Simulation summary

We ran DFT (LDA) on MgCdSn2O4 (space group Pmm2, No. 25) (remark: doubtful: it includes the strain energy of another functional's geometry) and found that its ΔHf is -1.62 eV/atom.
When ScPd5Ge2 (space group Immm) is calculated with vdW-DF3-opt2 (remark: doubtful: it includes the strain energy of another functional's geometry), the ΔHf is -0.55 eV/atom.
When AgZnTe2 (space group I-42d, No. 122) is calculated with DFT (r2SCAN), the ΔHf is -0.23 eV/atom.
When RuCu8 (space group I4/mmm, No. 139) is calculated with PET-OMat-S (machine-learned potential), the ΔHf is 0.13 eV/atom.
When CoNiS3 (space group R-3, No. 148) is calculated with optB88-vdW, the ΔHf is -0.53 eV/atom.
When Au2AlGaO4 (space group R-3m, No. 166) is calculated with hybrid DFT (HSE06), the ΔHf is -1.55 eV/atom.
When HgCd3S3Te (space group P3m1, No. 156) is calculated with DFT-PBEsol, the ΔHf is -0.41 eV/atom.
When W2Ru7Co (space group P3m1, No. 156) is calculated with hybrid DFT (HSE06), the ΔHf is 0.10 eV/atom.
When Ti2S (space group P6_3/mmc, No. 194) is calculated with r2SCAN+SOC, the ΔHf is -1.11 eV/atom.
When Mg3Ga3Si2SbO14 (space group P321, No. 150) is calculated with DFT (r2SCAN), the ΔHf is -2.49 eV/atom.
We ran r2SCAN+D3(BJ) on CBrAs (space group R3m, No. 160) and found that its ΔHf is 0.95 eV/atom.
When Fe4Ni2ZnGa (space group P-4m2, No. 115) is calculated with DFT (r2SCAN) (remark: doubtful: it includes the strain energy of another functional's geometry), the ΔHf is -0.09 eV/atom.
When K2CdCl2Br2 (space group I4/mmm) is calculated with DFT-PBEsol, the ΔHf is -1.57 eV/atom.
When Hg2Be3Se5 (space group R3m, No. 160) is calculated with hybrid DFT (HSE06) (remark: doubtful: it includes the strain energy of another functional's geometry), the ΔHf is -0.55 eV/atom.
We ran TM on VB4 (space group Immm, No. 71) (remark: doubtful: it includes the strain energy of another functional's geometry) and found that its ΔHf is -0.33 eV/atom.
We ran MACE-MPA-0 (machine-learned potential) on YReNi4 (space group F-43m, No. 216) and found that its ΔHf is 0.01 eV/atom.
We ran vdW-DF2 on C20H12As4S4 (space group C2/c, No. 15) and found that its ΔHf is -0.04 eV/atom.
When Al6P3AsSb2 (space group P3m1) is calculated with DFT (r2SCAN), the ΔHf is -0.49 eV/atom.
In experiments on CsMnCl3 (CsMnCl3-I, rhombohedral, R-3m), the formation enthalpy is -228.8 kcal/mol, or -1.984 eV/atom (298 K, solution calorimetry). When CsMnCl3 (space group Pm-3m) is calculated with SCAN (remark: doubtful: it includes the strain energy of another functional's geometry), the ΔHf is -1.92 eV/atom.
We ran BLYP+D3 on Cu2CdSiS2Se2 (space group Fmm2, No. 42) and found that its ΔHf is -0.54 eV/atom.
When GeSc2Te4 (space group R3m, No. 160) is calculated with r2SCAN+rVV10, the ΔHf is -0.99 eV/atom.
When SrAuGe2 (space group Cmcm, No. 63) is calculated with DFT (r2SCAN), the ΔHf is -0.55 eV/atom.
We ran DFT-PBEsol on Rb2SrCdBi2 (space group P-4m2, No. 115) and found that its ΔHf is -0.53 eV/atom.
We ran DFT (r2SCAN) on WMo4C3 (space group I4/mcm) and found that its ΔHf is 0.39 eV/atom.
When WMn2AlB4 (space group Pmmm, No. 47) is calculated with RPA@PBEsol (remark: doubtful: it includes the strain energy of another functional's geometry), the ΔHf is -0.33 eV/atom.
When MnZr3O8 (space group R-3m, No. 166) is calculated with rev-vdW-DF2, the ΔHf is -3.08 eV/atom.
We ran r2SCAN+rVV10 on SrAg2C2O6 (space group P-3, No. 147) and found that its ΔHf is -1.54 eV/atom.
When CaMoMnP2 (space group I-4m2) is calculated with DFT (r2SCAN) (remark: doubtful: it relaxed to a cell whose proportions differ from the given one's by over 8%), the ΔHf is -0.79 eV/atom.
We ran DFT-PBEsol on Sr2FeTaO6 (space group P4/mmm, No. 123) and found that its ΔHf is -2.69 eV/atom.
We ran MACE-MPA-0 (machine-learned potential) on Sn2ZrS4Te2 (space group P-3m1, No. 164) (remark: doubtful: it includes the strain energy of another functional's geometry) and found that its ΔHf is -0.63 eV/atom.
We ran rVV10 on MnBr2Cl (space group Ama2) and found that its ΔHf is -0.96 eV/atom.
When Cr2FeCo9N3 (space group P-3m1, No. 164) is calculated with SevenNet-l3i5 (machine-learned potential), the ΔHf is 0.00 eV/atom.